compound; space group; case; method; N(E) within ~0.2 eV of E_F [states/eV per atom]; strain energy [meV/atom]; ⟨σ_∥⟩ (tension positive) [GPa]
Sc4P3S; Cmmm; -0.8% biaxial strain in the (100) plane; r2SCAN+D3(BJ)-ATM; 0.204; 1.691; -1.879